| Formula | System | Method | Remark | log10 of net reaction events per site per second at 150 °C, disregarding competing reactions | log10 of net reaction events per site per second at 250 °C, disregarding competing reactions | log10 of net reaction events per site per second at 350 °C, disregarding competing reactions |
|---|---|---|---|---|---|---|
| methylated amorphous SiO$_{2}$ as a model for SiOCH, with 2.8 Si–CH$_{3}$ nm⁻² and 1.4 OH nm⁻² | reaction [C4H10O3P]* + Ru(PhEt)(Et-chd) → [C4H10O3P]Ru(PhEt)* + Et-chd (Ru(PhEt)(Et-chd) = (1-ethyl-1,4-cyclohexadiene)(ethylbenzene)ruthenium) at a full inhibitor layer of butylphosphonic acid (bound by BuPO3H2 + OH* → PC4H10O3* + H2O; 0.7 per nm²), surface cell area 1.45 nm², p = 10 Pa | transition-state theory on rev-vdW-DF2//r2SCAN+rVV10 | not checked against measurements; from a constrained structure, not a true saddle; one patch of a glass that a learned potential made; the constraint may raise the top; the products lie above the transition state; the slab may have a lower form; with estimated vibrations | -31.3 | -25.3 | -21.3 |